First-principles data

According to PBEsol on r²SCAN geometries, a recoiling Sb atom in cubic AlSb (space group F$\bar{4}$3m, No. 216) (bonded to 4 Al, 144-atom cell at 0 K, kicked along [0.17 -1 0.01], 48° from pointing at a bonded neighbour, on a line that passes 1.8 Å from the Al atom 4.8 Å ahead, one trajectory after a recoil of 14.3 eV) (remark: not checked against measurements) has an excess potential energy ΔE$_{pot}$ over the pristine lattice at the trajectory's highest-energy snapshot of 9.61 eV.
At the PBEsol on r²SCAN geometries level, a recoiling Al atom in Al$_2$O$_3$ (corundum structure, bonded to 6 O, 190-atom cell at 0 K, kicked about 3° off [000-1], 61° from pointing at a bonded neighbour, on a line that passes 0.2 Å from the Al atom 3.8 Å ahead, one trajectory after a recoil of 15.7 eV) (remark: not checked against measurements) shows an excess potential energy ΔE$_{pot}$ over the pristine lattice at the trajectory's highest-energy snapshot of 10.78 eV.
According to r²SCAN molecular dynamics, a recoiling P atom in cubic GaP (space group F$\bar{4}$3m, No. 216) (bonded to 4 Ga, 144-atom cell at 0 K, kicked along [-0.2 -1 -0.57], 29° from pointing at a bonded neighbour, on a line that passes 1.1 Å from the Ga atom 2.1 Å ahead, one trajectory after a recoil of 20.6 eV) (remark: may be off, as a trajectory didn't conserve energy well) has an excess potential energy over the defect-free crystal at t = 38.06 fs of 11.15 eV, an excess potential energy over the defect-free crystal at t = 58.69 fs of 11.64 eV, an excess potential energy over the defect-free crystal at t = 85.79 fs of 14.41 eV, an excess potential energy over the defect-free crystal at t = 130.67 fs of 16.14 eV, an excess potential energy over the defect-free crystal at t = 192.72 fs of 15.54 eV and an excess potential energy over the defect-free crystal at t = 289.4 fs of 11.19 eV.
At the HSE06 on r²SCAN geometries level, a recoiling As atom in AlAs (space group F-43m) (bonded to 4 Al, 144-atom cell at 0 K, kicked along [-0.08 -1 -0.75], 33° from pointing at a bonded neighbour, on a line that passes 0.6 Å from the As atom 4.0 Å ahead, one trajectory after a recoil of 46.9 eV) (remark: not checked against measurements) shows an excess potential energy ΔE$_{pot}$ over the pristine lattice at the trajectory's highest-energy snapshot of 33.44 eV.
According to r²SCAN molecular dynamics, a recoiling O atom in HfO$_2$ (monoclinic baddeleyite structure, axes a < b < c, β = 99°, bonded to 4 Hf, 192-atom cell at 0 K, kicked along [-0.2 -0.29 -1], 33° from pointing at a bonded neighbour, on a line that passes 0.9 Å from the O atom 2.5 Å ahead, one trajectory after a recoil of 42.8 eV) has an excess potential energy over the defect-free crystal at t = 313.28 fs of 20.25 eV, an excess potential energy over the defect-free crystal at t = 469.72 fs of 14.81 eV and an excess potential energy over the defect-free crystal at t = 702.22 fs of 11.15 eV.
According to RPBE on r²SCAN geometries, a recoiling Ga atom in cubic GaSb (space group F$\bar{4}$3m, No. 216) (bonded to 4 Sb, 144-atom cell at 0 K, kicked along [0.27 -0.77 1], 48° from pointing at a bonded neighbour, on a line that passes 1.1 Å from the Ga atom 4.2 Å ahead, one trajectory after a recoil of 7.57 eV) (remark: not checked against measurements) has an excess potential energy ΔE$_{pot}$ over the pristine lattice at the trajectory's highest-energy snapshot of 5.48 eV.
According to RPBE on r²SCAN geometries, a recoiling S atom in WS$_2$ (2H polytype, bonded to 3 W, 150-atom cell at 0 K, at r2SCAN+rVV10's lattice, kicked along [-0.18 -0.82 1 0.12], 50° from pointing at a bonded neighbour, on a line that passes 0.8 Å from the W atom 3.9 Å ahead, one trajectory after a recoil of 11.9 eV) (remark: not checked against measurements) has an excess potential energy ΔE$_{pot}$ over the pristine lattice at the trajectory's highest-energy snapshot of 9.55 eV.
According to r²SCAN molecular dynamics, a recoiling O atom in ZnGaInO$_4$ (layered, Ga/Zn-ordered structure, axes b < a < c, bonded to 2 Ga and 2 Zn, 182-atom cell at 0 K, kicked along [0.39 -1 -0.17], 62° from pointing at a bonded neighbour, on a line that passes 0.5 Å from the O atom 4.2 Å ahead, one trajectory after a recoil of 14.3 eV) (remark: may be off, as a trajectory didn't conserve energy well; may depend on the k-points and the cell's size) has an excess potential energy over the defect-free crystal at t = 27.69 fs of 10.75 eV, an excess potential energy over the defect-free crystal at t = 42.12 fs of 9.90 eV, an excess potential energy over the defect-free crystal at t = 62.43 fs of 10.17 eV, an excess potential energy over the defect-free crystal at t = 95.45 fs of 10.26 eV, an excess potential energy over the defect-free crystal at t = 140.16 fs of 10.18 eV and an excess potential energy over the defect-free crystal at t = 207.65 fs of 9.82 eV.
At the r²SCAN level, a recoiling F atom in AlF$_3$ (α-AlF3 structure, bonded to 2 Al, 176-atom cell at 0 K, kicked about 3° off the line of one of its bonds, towards that neighbour, 3° from pointing at a bonded neighbour, 124° from the c axis, on a line that passes 0.1 Å from the Al atom 1.8 Å ahead, one trajectory after a recoil of 56.3 eV) (remark: not checked against measurements; the pseudopotentials are a few % off in the closest collision) shows an excess potential energy ΔE$_{pot}$ over the pristine lattice at the trajectory's highest-energy snapshot of 37.76 eV.